{"compound": "ScPd4Au3", "space_group": "I4/mmm", "system": "(100) surface, 8.2 Å film", "method": "r2SCAN", "density of states within about 0.2 eV of the Fermi level [states/eV per atom]": 0.234}